Computed values

Cu$_{2}$ZnGeTeS$_{3}$ [Cm, no. 8]
functional: DFT-r2SCAN
B$_{0}$: 73 GPa

Ti$_{2}$NbO$_{6}$ [Cmmm, no. 65]
functional: DFT-r2SCAN
B$_{0}$: 228 GPa

Ba3PdCd3 [Imm2]
functional: DFT-r2SCAN
B$_{0}$: 25 GPa

Sr$_{2}$CuAl$_{7}$ [P4mm, no. 99]
functional: DFT-r2SCAN
B$_{0}$: 63 GPa

CoGa$_{7}$Si$_{8}$O$_{28}$ [P1, no. 1]
functional: DFT-r2SCAN
B$_{0}$: 127 GPa

LaRh$_{6}$Ge$_{3}$Si [P$\bar{6}$m2, no. 187]
functional: DFT-r2SCAN
B$_{0}$: 195 GPa

Ti2CrPd [Fm-3m]
functional: DFT-r2SCAN
B$_{0}$: 177 GPa

TmFe6Sn6 [P6/mmm]
functional: DFT-r2SCAN
B$_{0}$: 105 GPa

Ca$_{3}$Au$_{5}$ [P$\bar{6}$2m, no. 189]
functional: DFT-r2SCAN
B$_{0}$: 68 GPa

ScV$_{2}$O$_{6}$ [P2$_{1}$/m, no. 11]
functional: r2SCAN+U
B$_{0}$: 57 GPa

Ca$_{5}$Au$_{2}$ [C2/c, no. 15]
functional: DFT-r2SCAN
B$_{0}$: 31 GPa

Nb$_{2}$BN [Cmcm, no. 63]
functional: DFT-r2SCAN
B$_{0}$: 299 GPa